First-principles data

| compound | space group | method | TiO2–ZrO2 mixing energy (C2/m endmembers as reference) [meV/atom] |
|---|---|---|---|
| monoclinic Zr3TiO8 | Cm, no. 8 | r2SCAN | 10.82 |
| monoclinic ZrTi3O8 | Cm, no. 8 | HSE06 | 16.28 |